Calculated properties

hybrid DFT (HSE06) gives RbCdIrIBr3Cl2 (P1) a ΔEf of -1.06 eV per atom.

PET-OMAD-S (machine-learned potential) predicts that RuPt2Li (P4/mmm) has a ΔEf of -0.17 eV per atom.